RuPt₄NiSi₄ in Amm2 was studied in r2SCAN, where its longest Ru–X distance (X = first-shell neighbor) equals 2.762 angstrom.
RuIrO₄ in Cmmm (+2% uniaxial strain along [010]) was studied in r2SCAN, where its longest Ru–X distance (X = first-shell neighbor) equals 1.981 angstrom and its average lateral strain equals -0.342 %.
Mo₃RuCN in Imm2 (-1% uniaxial strain along [100]) was studied in r2SCAN, where its longest Ru–X distance (X = first-shell neighbor) equals 2.158 angstrom and its average lateral strain equals 0.292 %.
Within r2SCAN, TiWRu₃Co₂Ni in I2₁2₁2₁ is found to have a longest Ru–X distance (X = first-shell neighbor) of 2.690 angstrom.